Simulation summary

Task: estimate the r2SCAN result for trigonal ordered Hf3.5Ti0.5ZnGeC2 [P3m1, No. 156] (middle pair).
Answer: density of states N(E) averaged over approximately EF ± 0.4 eV 0.394 states/eV per atom and binding energy Eb of the defect pair (negative for attraction) 0.021 eV

Q: What does PET-MAD-S 1.6 (machine-learned potential) give for a neutral vacant Cu site (Va_Cu) (site 1 of 3) in tetragonal Y2AuCu4Ga3 [P-4m2, No. 115] (30-atom simulation cell, with respect to the elemental phases)?
A: The formation enthalpy is 0.80 eV.